DFT results

When Pr₂Ni₃Ge₅ (space group No. 72) is calculated with DFT-r2SCAN, the Pr 5d partial density of states at the Fermi level per eV per Pr atom is 0.29, the Ni 3d partial density of states at the Fermi level per eV per Ni atom is 0.39, the Ge 4s partial density of states at the Fermi level per eV per Ge atom is 0.043 and the Ge 4p partial density of states at the Fermi level per eV per Ge atom is 0.18.